First-principles data

compound	symmetry	system	method	remark	formation energy [eV]
YIrSi	Pnma	neutral Ir-on-Y antisite, 24-atom cell, from the pure elements	r2SCAN+D3(BJ)+SOC	doubtful: it includes the strain energy of another functional's geometry	2.61
SrSiV2O8	P-3, No. 147	neutral O vacancy (3-fold site), 36-atom cell, from the pure elements	PBEsol	-	4.87
Ni2B	Pnma, No. 62	neutral O at an interstitial site, 24-atom cell, Ni-rich	PBEsol	-	0.95
Hf4Zr3C7	R-3m, No. 166	neutral C vacancy (site 4 of 4), 42-atom cell, from the pure elements	r²SCAN	-	1.25
SnGe14Si	R3m	neutral Ge vacancy (site 9 of 14), 48-atom cell, from the pure elements	PBEsol	doubtful	2.04
Ga4AlP3Sb2	Cm, No. 8	neutral P antisite on the Ga site (site 2 of 4), 30-atom cell, from the pure elements	PET-OMAD-S (machine-learned potential)	-	1.70
Sr2YRh4Sb3	P-4m2, No. 115	neutral Sb vacancy (5-fold site), 30-atom cell, from the pure elements	HSE06	doubtful: it includes the strain energy of another functional's geometry	3.60
GeSi6C6Sn	Cm, No. 8	neutral native Sn interstitial, 28-atom cell, from the pure elements	PET-MAD-S 1.6 (machine-learned potential)	-	10.41